First-principles data

## W4VB6 (Cmmm), on the lattice of Ta4VB6
DFT (r2SCAN) results
nearest-neighbor distance averaged over all atoms: 2.068 Å
average distance from the W site to its 7 nearest neighbors: 2.393 Å

## ordered Ga0.6Al0.4P0.4Sb0.6 (I-4m2, No. 119), under +3% shear between [110] and [001]
hybrid DFT (HSE06) results
nearest-neighbor distance averaged over all atoms: 2.497 Å
shortest Al–neighbor distance in the first coordination shell: 2.424 Å
d_max from Al to its first coordination shell: 2.636 Å

## NiCa2N2 (I4/mmm, No. 139), under +3.6% shear between [001] and [110]
hybrid DFT (HSE06) results
nearest-neighbor distance averaged over all atoms: 2.032 Å
shortest Ca–neighbor distance in the first coordination shell: 2.460 Å
d_max from Ca to its first coordination shell: 2.529 Å

## TiNaSe4 (P21/c, No. 14), under biaxial strain of +3% in the (010) plane, other dimensions fixed
hybrid DFT (HSE06) results
nearest-neighbor distance averaged over all atoms: 2.487 Å
shortest Na–neighbor distance in the first coordination shell: 3.005 Å
d_max from Na to its first coordination shell: 3.786 Å

## ScZrTaO6 (P42nm), +1.5% shear strain between [001] and [110]
DFT (r2SCAN) results
nearest-neighbor distance averaged over all atoms: 2.018 Å
shortest Sc–neighbor distance in the first coordination shell: 2.103 Å
d_max from Sc to its first coordination shell: 2.142 Å

## SnHf3C4 (Pm, No. 6), lattice fixed to that of Ge3SnC4
DFT (r2SCAN) results
nearest-neighbor distance averaged over all atoms: 1.880 Å
mean radius of the first coordination shell around the hafnium site: 2.218 Å

## BiAuCs2 (Cmcm, No. 63), under biaxial strain of +3% in the (100) plane, other dimensions fixed
hybrid DFT (HSE06) results
nearest-neighbor distance averaged over all atoms: 3.279 Å
shortest Bi–neighbor distance in the first coordination shell: 2.760 Å
d_max from Bi to its first coordination shell: 2.760 Å

## PtBa2O2F2 (I4/mmm, No. 139), under biaxial strain of -3.6% in the (110) plane, other dimensions fixed
DFT (r2SCAN) results
nearest-neighbor distance averaged over all atoms: 2.337 Å
shortest Ba–neighbor distance in the first coordination shell: 2.563 Å
d_max from Ba to its first coordination shell: 2.754 Å

## LiNO3 (R-3c, No. 167), +1.5% uniaxial deformation along [1-100], cell otherwise fixed
DFT-PBEsol results
nearest-neighbor distance averaged over all atoms: 1.435 Å
shortest N–neighbor distance in the first coordination shell: 1.261 Å
d_max from N to its first coordination shell: 1.261 Å

## Sn7S6Te (R-3m, No. 166), lattice fixed to that of Pb7S6Te
DFT (r2SCAN) results
nearest-neighbor distance averaged over all atoms: 3.010 Å
average distance from the Sn site to its 6 nearest neighbors: 3.028 Å

## SnSi5 (P-3m1, No. 164), lattice fixed to that of GeSi5
DFT (r2SCAN) results
nearest-neighbor distance averaged over all atoms: 2.334 Å
average distance from the Sn site to its 4 nearest neighbors: 2.610 Å

## MnNiSrGe2 (I-4m2, No. 119), under biaxial strain of -1.5% in the (110) plane, other dimensions fixed
DFT-PBEsol results
nearest-neighbor distance averaged over all atoms: 2.547 Å
shortest Ge–neighbor distance in the first coordination shell: 2.387 Å
d_max from Ge to its first coordination shell: 2.387 Å

## SrRaSTe (R3m, No. 160), lattice fixed to that of BaSrSTe
hybrid DFT (HSE06) results
nearest-neighbor distance averaged over all atoms: 3.181 Å
average distance from the Ra site to its 6 nearest neighbors: 3.365 Å

## Ga3Ir2Mg2 (C2/m, No. 12), under biaxial strain of +2.4% in the (001) plane, other dimensions fixed
DFT (r2SCAN) results
nearest-neighbor distance averaged over all atoms: 2.598 Å
shortest Mg–neighbor distance in the first coordination shell: 2.798 Å
d_max from Mg to its first coordination shell: 3.455 Å

## Ba2Pt2Pd2As3 (I-4m2), on the lattice of Ba2Pt2Pd2P3
DFT (r2SCAN) results
nearest-neighbor distance averaged over all atoms: 2.627 Å
mean radius of the first coordination shell around the arsenic site: 2.538 Å

## Zn4Fe3Ru (P4/mmm, No. 123), lattice fixed to that of RuFe3Al4
DFT-PBEsol results
nearest-neighbor distance averaged over all atoms: 2.487 Å
average distance from the Zn site to its 14 nearest neighbors: 2.663 Å